Simulation summary

| Compound | Case | Theory | Remark | Result |
|---|---|---|---|---|
| wurtzite Zn0.67Mg0.33O with Y on 4.17% of the cation sites and compensating vacancies on 2.08% of the cation sites | stress-free, one quasi-random Zn29Mg16Y2O48 cell, uniform polarization reversal through the layered hexagonal structure | PBEsol | - | switched charge density along c divided by two (P_s) 72.8 μC cm⁻² |
| amorphous oxide with a metal composition of In:Ga:Zn = 1:4:1 | Ga atom (neighbours O at 1.81, 1.84 and 1.95 Å; nearest metal Zn at 2.95 Å; 1.67 Å from the defect) with the most spin in its sphere at an O vacancy (charge +1; the missing O was bonded to 1 In, 2 Ga and 1 Zn; nearest metals Ga at 1.7 Å, Zn at 2.0 Å, Ga at 2.3 Å, In at 2.4 Å and Ga at 3.5 Å) | LAK on r2SCAN geometries | not checked against measurements; a learned potential made the glass; the isotropic part lacks core polarization; this form is never the stable one in HSE06 | A_iso(⁶⁹Ga) 1772 MHz; principal value of A(⁶⁹Ga) with the smallest magnitude 1696 MHz; intermediate-magnitude ⁶⁹Ga A-tensor principal component 1697 MHz; ⁶⁹Ga hyperfine coupling A_zz (largest-magnitude principal value) 1923 MHz |
| β-Si3N4(0001) surface with 6.0 NH2 and 6.0 NH groups per nm² | surface N atom (bonded to H and 2 Si; donating an H bond to N; 1.5 Å below the surface's top heavy atom; one of 9 alike) | r2SCAN on r2SCAN+rVV10 geometries | - | atoms-in-molecules (AIM) charge on N in the ground state -2.00 e; net Bader charge of the core-ionized nitrogen atom, core-hole charge included -1.57 e |
| alpha-quartz silica | gallium-for-silicon substitution | HSE06 | a lower state may be missing; not checked against measurements | FWHM at 300 K of the luminescence from electron capture by a centre of charge 0 0.88 eV |
| vacant O site in amorphous In–Ga oxide (In:Ga = 2:1) | 180-atom supercell, sample 6, E_F at the CBM, referenced to ½O2 | r2SCAN | a learned potential made the glass; not checked against measurements; corrected for the glass's own relaxation | minimum formation energy among the sites for charge +2 1.26 eV |
| the gas-phase dissociative electron attachment e⁻ + NiCp(allyl) → Ni(allyl) + Cp⁻ | - | r2SCAN-D4//ωB97X-D3(BJ) | not checked against measurements | thermodynamic threshold (T = 0 K) 2.51 eV |
| amorphous oxide with a metal composition of In:Ga:Zn = 4:1:1 | O atom (bonded to 2 In and 1 Ga; 3.53 Å from the defect) at an O vacancy holding one H (charge +1; as H on metal; the missing O was bonded to 1 In and 2 Ga; nearest metals Ga at 1.8 Å, In at 2.3 Å, Ga at 2.7 Å, In at 3.6 Å and In at 3.6 Å) | r2SCAN | such values missed their lab check; a learned potential made the glass | ¹⁷O C_Q 4.63 MHz; η_Q 0.85 |
| a free-standing (111) film of 5 cation layers cut from cubic (Fm-3m) HfO2 | at -1.5% biaxial strain, bare, held to its symmetry | r2SCAN+rVV10 | the same calculation in HSE06 missed its lab check; keeps its phase only while its symmetry is held; the k-mesh can miss a band edge | mean bulk-based ionization potential (IP) of the top and bottom surfaces 7.33 eV |
| reaction CNH* → NH* + C* on Mo/Si-terminated tetragonal MoSi2(110) | - | harmonic transition-state theory on optB88-vdW//rev-vdW-DF2 | the same calculation in rev-vdW-DF2 missed its lab check on barriers | log10 of the forward rate coefficient in s⁻¹ at 200 °C 1.4; log10 of the forward rate coefficient in s⁻¹ at 300 °C 3.5; log10 of the forward rate coefficient in s⁻¹ at 400 °C 5.0; log10 of the site-normalized backward rate constant in s⁻¹ at unit coverages, 300 °C -6.7 |
| ZB gallium arsenide | nitrogen-for-arsenic substitution next to a vacancy on the arsenic sublattice, charge 0, spin 1/2, about C1 symmetry, nucleus: As with 4 Ga at 2.44 to 2.56 Å, 2.56 Å from the atom with the most spin | PBEsol on HSE06 geometries | this charge is never the stable one | N↑ − N↓ in the atom's Voronoi cell 0.070 electrons |
| hydrogenated amorphous silicon carbonitride (SiCN:H) with 39% H (modelled as Si36N22C28H54) | reaction Si-H + HBr → Si-Br + H2 of one molecule with one Si-H bond, at one 1.47 Å bond picked as typical, with the attacked Si bonded to 1 H and 3 N, and the leaving H to 1 Si | PBE0-D3(BJ) on r2SCAN+rVV10 geometries | barely checked against measurements; the glass is a bond-switching model; probably about 0.2 eV too low, to judge by coupled cluster on molecules | TS energy (relative to the isolated molecule and bare glass) 0.91 eV; transition-state energy above the molecule's lowest state beside the bond 1.46 eV |
| clean Si(001)-2×1 | band of the wag of SiH2 bonded to two Si (one mode per cell) at the reacting site after the step SiH2(g) → SiH2* (at the two atoms of one dimer (bare Si and bare Si)), 2.4 nm² cell | rev-vdW-DF2 | not checked against measurements; the product may have lower forms | infrared intensity I_⊥ (per cell, field perpendicular to the surface plane) 0.0 km/mol |